Calculated properties

formula & symmetry & case & functional & remark & result \\
\hline
Sr2Pt4GaAl3 & P-4m2 & neutral Pt-on-Al antisite (4-fold site), 30-atom cell, from the pure elements & DFT (r2SCAN) & - & formation enthalpy 0.70 eV \\
HgZn3Te4 & Pmn2_1 & Hg-site Ag, 1 out of 4 & DFT (r2SCAN) & doubtful & substitution energy E_sub 0.60 eV \\
RhTeBr & - & neutral Rh-site vacancy in a sheet, 36 atoms per supercell & DFT (PBEsol) & doubtful & work function 5.51 eV \\
CsCrVCl6 & P312 & neutral interstitial Li atom, 27-atom supercell, referenced to the pure elements & PET-OMat-S (machine-learned potential) & - & formation enthalpy -1.66 eV \\
MnAu7 & I4/mmm & neutral Mn-site vacancy, in the gold-rich limit, using a cell of 32 atoms & DFT (PBEsol) & - & formation enthalpy 0.44 eV \\
CdZnO2 & Pna21 & (100) surface, 5.9 Å film & HISS & - & computed VBM–CBM gap 2.88 eV \\
GeRhTe3 & - & neutral Rh vacancy in a sheet, 30-atom cell & r²SCAN+D3(BJ)-ATM & doubtful: a missing or small moment may come from starting with too little spin, or none & computed width of the largest electronic gap close to EF 0.515 eV; computed energy gap between occupied and unoccupied states 0.000 eV \\
MgBeZn2O4 & I-42m & neutral antisite Be on the Mg sublattice, 40-atom supercell, referenced to the pure elements & PET-OMat-S (machine-learned potential) & - & formation enthalpy 0.56 eV \\